DFT results

formula, space group, case, theory, remark, result
orthorhombic PdV₄, No. 69, "(010) face, 8.5 Å film", SG4, doubtful: it includes the strain energy of another functional's geometry, surface energy γ 2.51 J/m²
monoclinic Pd₂SrZn, No. 12, "neutral Pd_Sr defect (20-fold site), 36-atom cell", hybrid DFT (HSE06), -, density of states within about 0.4 eV of the Fermi energy 0.239 states/eV per atom
Nb2Mn3Ge, R-3m, "neutral Ge vacancy, 24-atom cell", DFT (r2SCAN), doubtful, net spin magnetic moment per cell 21.64 Bohr magnetons
Zn2Al7, P-31m, "(10-10) surface, 4.2 Å film", r2SCAN+D3(BJ), -, E_vac − EF 4.37 eV
AuInSb, P3m1, "(11-20) surface, 10.1 Å film", DFT-PBEsol, -, density of states within about 0.2 eV of the Fermi energy 0.473 states/eV per atom
orthorhombic Cd₅Hg₃Se₂Te₆, No. 25, "Sb_Te defect (site 2 of 4), 1 in 12", DFT (r2SCAN), -, ΔE_sub 1.48 eV
tetragonal Al₂BiPd₉, No. 123, "neutral Va_Al defect, 48-atom cell, from the pure elements", DFT-PBEsol, -, defect formation enthalpy ΔHf 4.02 eV
hexagonal In₃Mg₄, No. 176, "Pb_Mg defect (next to 9 In and 3 Mg), 1 in 16", r2SCAN+SOC, doubtful: it includes the strain energy of another functional's geometry, ΔE_sub 0.48 eV
NbSn2S6, P-31m, -, HSE06+D3(BJ), doubtful: it includes the strain energy of another functional's geometry, formation energy -0.73 eV per atom
Sr4BiP2, I-42d, -, r2SCAN+rVV10, -, density of states within about 0.4 eV of the Fermi energy 0.726 states/eV per atom
orthorhombic Al₆AsSb₅, No. 25, "neutral Va_Sb defect (site 2 of 3), 48-atom cell, from the pure elements", hybrid DFT (HSE06), doubtful: it includes the strain energy of another functional's geometry, defect formation enthalpy ΔHf 4.16 eV
trigonal Pd₂Pt₃Zn₄, No. 164, "(0001) face, 8.0 Å film", HISS, doubtful, density of states within about 0.2 eV of the Fermi energy 0.189 states/eV per atom
monoclinic AgRbSe₂Zn, No. 12, "Pb_Ag defect, 1 in 6", r2SCAN+rVV10, -, net spin magnetic moment per cell 1 Bohr magnetons; maximum atom-resolved spin moment 0.306 Bohr magnetons
orthorhombic Ge₂Si₅Sn₇, No. 44, "Al_Sn defect (site 6 of 7), 1 in 14", DFT (r2SCAN), -, ΔE_sub -0.09 eV
tetragonal CoY₂Zn, No. 123, "(110) face, 7.2 Å film", hybrid DFT (HSE06), doubtful, E_vac − EF 3.40 eV
tetragonal CSn₂Y₄, No. 139, "neutral Va_Y defect (10-fold site), 35-atom cell, from the pure elements", MACE-MPA-0 (machine-learned potential), -, defect formation enthalpy ΔHf 2.97 eV